First-principles data

Compound, Symmetry, experimental value, Functional, Remark, Formation energy [eV per atom]
monoclinic Li2MgHfSe4, "P2/m, No. 10", -, r²SCAN, -, -1.50
orthorhombic Sc3VO4Br4, "Fmm2, No. 42", -, r2SCAN+D3(BJ)-ATM, -, -2.89
cubic ZrNiCu4, "F-43m, No. 216", -, LDA, doubtful: it includes the strain energy of another functional's geometry, -0.17
tetragonal Mo8Si3Ge, "P422, No. 89", -, r2SCAN-L, -, -0.17
tetragonal AgScSnO4, "I-4, No. 82", -, RPA@r2SCAN, -, -1.90
tetragonal SrCrO4, "I41/amd, No. 141", "SrCrO4 (monoclinic, P21/c): formation enthalpy -1435 kJ/mol", PBEsol, -, -2.47
La2YRh3C6, C2, -, rev-vdW-DF2, doubtful: it includes the strain energy of another functional's geometry, -0.34
cubic CuIn2, "Fm-3m, No. 225", -, HSE06, -, -0.06
cubic LaAlBr6, "Fm-3m, No. 225", -, r²SCAN, -, -1.71
hexagonal NbCu3, "P63/mmc, No. 194", -, r²SCAN, -, 0.16
tetragonal Pb2SrHf2O7, "I4/mmm, No. 139", -, MS2, doubtful: it includes the strain energy of another functional's geometry, -2.72
Y4C2SSe, P-6m2, -, r²SCAN, -, -1.51